## rutile GeO2 (P42/mnm) containing 1.5×10²¹ cm⁻³ substitutional Ta on Ge sites (4.17% site fraction), periodic neutral impurities, r2SCAN lattice of the undoped host, spin-orbit coupling neglected
TASK on r2SCAN geometries results
remark: not checked against measurements
average energy of the spin-majority Ta d-derived level within the conduction band, referenced to the valence-band maximum: 5.41 eV
lower edge of the majority-spin Ta d band in the conduction band relative to the VBM: 5.05 eV
top of the Ta d level in the majority-spin channel of the conduction band above the valence band maximum: 5.61 eV
fractional occupation of the majority-spin Ta d level in the CB: 0.0 %
share on Ta of the majority-spin Ta d level in the conduction band: 68 %